Simulation summary

PBE+U run on KGe3VO9 (P-6c2) finished: E_form = -2.16 eV per atom